Formula, System, Functional, Bader charge of the Se atom (defect charge +1) [e]
B3 aluminum phosphide, Se incorporated on the P sublattice, r²SCAN, -1.59